| Formula | System | Theory | Remark | Rh 3d5/2 core-level binding energy relative to E_F (calibrated against one experimental peak) [eV] | Binding energy offset of the rhodium 3d5/2 photoemission peak from the substrate's own peak [eV] |
|---|---|---|---|---|---|
| bare Rh(111) surface | surface Rh atom (bonded to 9 Rh, and to O and Ru of the adsorbate; 0.1 Å above the adsorbate-free surface's top heavy atom) beside reacted RuO4 (split into O3Ru (on Rh) and O (on Rh)), θ = 1.01 nm⁻² | RPBE ΔSCF on r²SCAN+rVV10 geometries | its lab check passed, but had no case like this; other products may be lower | 307.19 | -0.03 |